Computed values

Within DFT (r2SCAN), tetragonal Co2Ni2GeTi (P4mm) (remark: doubtful: it relaxed to a cell whose proportions differ from the given one's by over 8%) is found to have a softest optical mode frequency at q = 0 (negative if unstable) of 123.6 cm-1.
Within DFT (PBEsol), orthorhombic AlBa2Si3 (Imm2) is found to have a compression modulus of 50 GPa.
Within SOGGA, monoclinic Ga2Au2Se3Te (C2) (remark: doubtful: the gap is so narrow that the bands may be inverted) is found to have a reciprocal of the direction-averaged inverse hole effective mass of 0.089 m_0.
monoclinic Al2Au2SSe3 (C2) was studied in DFT (PBEsol), where its calculated band gap Eg equals 1.59 eV.
Within DFT (PBEsol), trigonal NbTaN (P-3m1) is found to have a N(E) within ~0.2 eV of EF of 0.386 states/eV per atom, a VRH shear modulus G of 127.6 GPa, a Young's modulus E in the Hill approximation of 330.6 GPa, an elastic tensor component C11 of 457.5 GPa, an elastic tensor component C12 of 132.5 GPa and an elastic tensor component C13 of 199.6 GPa.
Within r2SCAN+D3(BJ), monoclinic TiSe3 (P21/m) is found to have an a of 5.312 Å, a b of 3.546 Å, a c of 9.247 Å, a ρ_calc of 5.480 g cm⁻³, a mean nearest-neighbour distance of 2.452 Å and a lattice angle β of the conventional cell of 97.69 deg.
rhombohedral ScAsO3 (R3m) (in the unit cell of YAsO3) was studied in DFT (PBEsol) (remark: without LO-TO splitting), where its maximum zone-center phonon frequency (no LO-TO splitting) equals 650 cm-1.
Within GW (G0W0@PBEsol), FeSi2 (Fm-3m) (+3.6% biaxial strain in the (001) plane, other dimensions held) is found to have a N(E) within ~0.2 eV of EF of 1.021 states/eV per atom and a Fermi velocity averaged over the Fermi surface of 3.661 10⁵ m/s.